## In$_4$GaAs$_2$Sb$_3$ (100) surface [I$\bar{4}$m2], 4.4 Å thick
AM05 results
remark: doubtful: it includes the strain energy of another functional's geometry
surface energy: 0.36 J/m2

## CaLa$_2$ZrO$_6$ (10$\bar{1}$0) surface [R$\bar{3}$], 6.9 Å thick
PBEsol results
surface energy: 1.01 J/m2

## α-dirubidium telluride (010) surface, 5.5 Å thick
PBEsol results
surface energy: 0.17 J/m2

## LaNi$_4$Si$_2$ (101) surface [I4/mcm], 10.3 Å thick
r²SCAN results
surface energy: 1.61 J/m2

## strontium trisulfide (010) surface [Aea2], 4.0 Å thick
LDA results
remark: doubtful: it includes the strain energy of another functional's geometry
surface energy: 0.43 J/m2

## CsCaMnCl6 [C2], (100) surface, 3.5 Å film
HSE06 results
surface energy: 0.14 J/m2

## BaRhCu$_2$ (11$\bar{2}$0) surface [R$\bar{3}$m], 6.4 Å thick
rev-vdW-DF2 results
remark: doubtful: it includes the strain energy of another functional's geometry
surface energy: 1.18 J/m2

## Y$_6$Al$_2$N (111) surface [Fm$\bar{3}$m], 5.5 Å thick
r²SCAN results
surface energy: 1.10 J/m2